Simulation summary

Task: estimate the LDA result for tetragonal ordered Mg0.5Cd0.5Sc in P4/mmm.
Answer: DOS within ~0.2 eV of E_F 1.092 states/eV per atom and Fermi velocity averaged over the Fermi surface 2.302 10⁵ m/s

Task: estimate the r2SCAN result for orthorhombic LaGe5 in Immm ((100) in-plane biaxial strain of +2.25%).
Answer: DOS within ~0.2 eV of E_F 0.413 states/eV per atom, elastic strain energy 9.658 meV per atom and average of the two in-plane principal stresses (tension taken as positive) 3.126 GPa

Q: What does PBEsol give for Ag2HgGeSe4 in I-42m?
A: The DOS within ~0.2 eV of E_F is 0.114 states/eV per atom.

Task: estimate the N12 result for tetragonal MoGeP in P4/nmm.
Answer: DOS within ~0.2 eV of E_F 0.746 states/eV per atom